Simulation summary

compound; symmetry; case; theory; remark; result
tetragonal CuZn₂AlSe₄ (copper zinc aluminum selenide); I-42m; phosphorus interstitial; the study of a defect (r²SCAN, against HSE06's band edges); -; "defect formation energy (DFE) with E_F at the center of the band gap, under defect-favoring growth conditions 3.22 eV; formation energy of the interstitial with the Fermi level at midgap, referenced to the pure element 3.11 eV"
tetragonal SmTiGe (samarium titanium germanide); P4/nmm; -; r2SCAN; 4f moments left out; magnetization M 0.49 μB/atom